First-principles data

| Crystal | Symmetry | System | Functional | Remark | Result |
|---|---|---|---|---|---|
| ScAlN2 | P3m1 | -2.25% uniaxial strain along [11-20] | OFR2 | - | energy relative to the unstrained cell 3.739 meV/atom; uniaxial stress, positive in tension -4.328 GPa |
| ordered Sc2TiMg0.5Zn0.5N | I4/mmm | - | r2SCAN meta-GGA | - | density of states within about 0.4 eV of the Fermi level 0.579 states/eV per atom; highest zone-centre vibration of the computed cell 541.3 cm⁻¹ |
| ordered Ru3Zn2Si0.5Ge0.5 | C2/m | - | optB88-vdW | doubtful: it includes the strain energy of another functional's geometry | formation energy -0.1 eV per atom |
| BaPdAgGa | R3m | - | HSE06 hybrid DFT | - | density of states within about 0.2 eV of the Fermi level 0.463 states/eV per atom; mean Fermi velocity 6.582 10⁵ m/s |